Q: What does DFT (LDA) give for a neutral vacant Se site (Va_Se) (next to 1 In and 3 Mg) in Mg₂CuInSe₄ [No. 8] (32-atom supercell, referenced to the pure elements) (remark: doubtful: it includes the strain energy of another functional's geometry)?
A: The formation energy is 3.16 eV.